Simulation summary

According to the study of adsorption in HSE06 (starting from r²SCAN's structures), the (001) surface of RbCa3FeTa3O13 (P21) has a HSE06 adsorption energy of H2O of -0.62 eV.

According to the study of adsorption in HSE06 (starting from r²SCAN+rVV10's structures), the (10-1) face of Cs2ZrSnTe4 (#13) (slab: large) has a HSE06 adsorption energy of H2O of -0.64 eV.

According to the study of adsorption in HSE06 (starting from r²SCAN's structures), the (001) face of BaCu2VO5 (#19) has a HSE06 adsorption energy of H2O of -0.86 eV.